First-principles data

When L12 TiCo3 in Pm-3m is calculated with r²SCAN (remark: has imaginary modes), the largest imaginary phonon frequency is -190 cm-1 and the upper limit of the phonon spectrum is 302 cm-1.